Calculated properties

compound & space group & case & theory & remark & result \\
\hline
TaW3S7Te & P3m1 & Br-for-S substitution (site 4 of 7), 1-in-28 replacement & rev-vdW-DF2 & - & near-Fermi-level density of states (DOS, window half-width ≈ 0.4 eV) 0.311 states/eV per atom \\
Y5Co2Cu & Fmmm & neutral B interstitial, 32-atom cell & MS-B86bl & - & near-Fermi-level density of states (DOS, window half-width ≈ 0.4 eV) 0.982 states/eV per atom \\
Y4FeZn3 & P4/mmm & neutral Zn-on-Y antisite (8-fold site), simulation box of 32 atoms & hybrid DFT (HSE06) & doubtful: the cells may be in different spin or electronic states, so their differences needn't come from the stated change & near-Fermi-level density of states (DOS, window half-width ≈ 0.4 eV) 0.555 states/eV per atom; spin polarisation in the vicinity of the Fermi level -4.82 %; total magnetic moment per cell 6.69 Bohr magnetons; maximum local spin moment 2.819 Bohr magnetons \\
Cu (copper) & - & substitutional Be, Be doping level: 6.25% & rSCAN & - & near-Fermi-level density of states (DOS, window half-width ≈ 0.4 eV) 0.284 states/eV per atom \\
Ni9ZnGa2 & P4/mmm & Co-for-Ni substitution (site 3 of 4), 1-in-36 replacement & DFT (r2SCAN) & doubtful: the run may have ended in a false, metastable or unconverged electronic or spin state & near-Fermi-level density of states (DOS, window half-width ≈ 0.4 eV) 0.718 states/eV per atom; spin polarisation in the vicinity of the Fermi level -55.04 %; total magnetic moment per cell 14.97 Bohr magnetons; maximum local spin moment 1.950 Bohr magnetons \\
Ba3Mn2CoO9 & R3m & neutral Co-on-Mn antisite (site 2 of 2), simulation box of 30 atoms & DFT-PBEsol & doubtful & near-Fermi-level density of states (DOS, window half-width ≈ 0.4 eV) 0.434 states/eV per atom; spin polarisation in the vicinity of the Fermi level 27.52 %; total magnetic moment per cell 1.75 Bohr magnetons; maximum local spin moment 2.267 Bohr magnetons \\
In3Al5P6Sb2 & Cm & neutral In vacancy (site 1 of 3), simulation box of 48 atoms & DFT-PBEsol & - & near-Fermi-level density of states (DOS, window half-width ≈ 0.4 eV) 0.179 states/eV per atom \\
Mo3ReS4Se4 & P3m1 & - & DFT (r2SCAN) & - & near-Fermi-level density of states (DOS, window half-width ≈ 0.4 eV) 0.329 states/eV per atom \\